intermetallic MnNi2Ga2 (P-3m1, No. 164) was studied in r2SCAN + SOC, where its magnetic anisotropy constant equals 0.42 MJ/m³, its magnetic anisotropy energy equals 0.18 meV per magnetic atom, its magnetic anisotropy field equals 1.6 T, its magnetic hardness parameter equals 1.07 and its bound on the energy product equals 93 kJ/m³.
The 193Ir Mössbauer spectrum of Mg8Ir2Au (C2/m) was studied in r²SCAN, where its quadrupole splitting (Ir) equals -1.45 mm/s, its field gradient Vzz (Ir) equals -9.03 ×10²¹ V/m² and its field gradient's asymmetry (Ir) equals 0.52.
Within HSE06 + SOC, conduction electrons in SnSiP3 (Pnma, No. 62) is found to have a Seebeck coefficient at 900 K (doping 1e+18 per cm³) of -1 μV/K, a Seebeck coefficient at 900 K (doping 1e+19 per cm³) of -1 μV/K and a Seebeck coefficient at 900 K (doping 1e+21 per cm³) of 3 μV/K.
A statistically disordered mixed crystal of Fe1.5Cr0.5O3 (R-3c, No. 167) was studied in r2SCAN+U, where its net spin moment equals 0.00 μB/atom and its volume above Vegard's law equals 0.0 %.
Within r2SCAN+rVV10, P21/m NbSe3(001) on R3m InSe(0001) (remark: this method failed a lab check: work of separation) is found to have a work of separation of 0.26 J/m².
intermetallic Mn2FeGa (Fm-3m, No. 225) was studied in r2SCAN + SOC, where its magnetic anisotropy constant equals -1.66 MJ/m³ and its magnetic anisotropy energy equals -0.18 meV per magnetic atom.
NbV2Ir (Ama2) was studied in r²SCAN, where its field gradient Vzz (Ir) equals -1.35 ×10²¹ V/m² and its field gradient's asymmetry (Ir) equals 0.03.
intermetallic Ba2Pt2In (C2/c, No. 15) was studied in r²SCAN, where its field gradient Vzz (Pt) equals 28.8 ×10²¹ V/m² and its field gradient's asymmetry (Pt) equals 0.50.
intermetallic Co3Ni (P6_3/mmc, No. 194) was studied in r2SCAN + SOC, where its magnetic anisotropy constant equals -0.26 MJ/m³ and its magnetic anisotropy energy equals -0.017 meV per magnetic atom.
Within r2SCAN+rVV10, potassium thulium uranium sulfide (K3Tm3US8) (R-3m, No. 166) is found to have a sizes of spin moments without 4f moments (with spin-orbit coupling, U) of 1.77 μB.
Within HSE06 + SOC, free holes in barium strontium germanide (BaSr3Ge2) (Pmc2_1, No. 26) is found to have a Seebeck coefficient at 300 K (doping 1e+21 per cm³) of 45 μV/K.
The 197Au Mössbauer spectrum of Sr2Cu3AuGa4 (P-4m2) was studied in r²SCAN, where its quadrupole splitting (Au) equals 0.50 mm/s, its field gradient Vzz (Au) equals 4.69 ×10²¹ V/m² and its field gradient's asymmetry (Au) equals 0.00.
Within r2SCAN+rVV10, the AuAl2 (111)–1L SnO interface (remark: the sheet didn't stay whole) is found to have a change of vacuum level on adding the sheet of -0.543 eV.
Within HSE06 + SOC, free holes in Mg2InSbN4 (Pmn2_1, No. 31) is found to have a Seebeck coefficient at 300 K (doping 1e+18 per cm³) of 555 μV/K, a Seebeck coefficient at 300 K (doping 1e+19 per cm³) of 360 μV/K, a Seebeck coefficient at 300 K (doping 1e+20 per cm³) of 191 μV/K and a Seebeck coefficient at 300 K (doping 1e+21 per cm³) of 102 μV/K.
Within r2SCAN + SOC, intermetallic Co3Sn2 (Pnma, No. 62) is found to have a magnetic anisotropy constant of 0.48 MJ/m³, a magnetic anisotropy energy of 0.077 meV per magnetic atom, a magnetic anisotropy field of 1.9 T, a magnetic hardness parameter of 1.21 and a bound on the energy product of 82 kJ/m³.
Within r2SCAN+rVV10, monolayer ZrS2 on Sb(0001) is found to have a change of vacuum level on adding the sheet of 1.205 eV.